Crystal & Symmetry & System & Functional & Result & measured \\
\hline
Th₄N₂Bi₂SO & C222, orthorhombic & - & SevenNet-l3i5 (machine-learned potential) & volume 23.3 Å³ per atom & - \\
RhCu3Pd2 & P4/mmm & - & r2SCAN & theoretical band gap 0.00 eV & - \\
Nb2Sn2S7Se & P3m1 & - & r2SCAN+D3(BJ) & density of states within about 0.4 eV of the Fermi level 0.448 states/eV per atom & - \\
iron platinum antimonide (FePtSb₆) & C2/m, monoclinic & - & PET-OMat-S (machine-learned potential) & formation energy -0.22 eV per atom & - \\
SrTaNO2 & Ima2 & -3% biaxial strain in the (001) plane & PBEsol & volume 12.5 Å³ per atom & - \\
ruthenium iron zinc carbide (RuFe₂ZnC) & P4/mmm, tetragonal & +3.6% strain applied along the [001] axis & WC & density of states within about 0.2 eV of the Fermi level 0.647 states/eV per atom; spin polarisation near the Fermi level -56.52 %; largest spin moment on one atom 1.759 μB; energy relative to the unstrained cell 18.82 meV/atom; uniaxial stress, positive in tension 14.60 GPa & - \\
brookite TiO₂ & - & -0.75% strain applied along the [100] axis & HSE06 & theoretical band gap 3.82 eV & unstrained TiO2 (brookite, Pbca): band gap = 3.2 eV \\
AuCuIn₂Se₂Te₂ & C2, monoclinic & keeping the AgCuIn₂Se₂Te₂ lattice & r2SCAN & mean distance to the nearest neighbour 2.562 Å; mean distance from the Au site to its 4 nearest neighbours 2.688 Å & - \\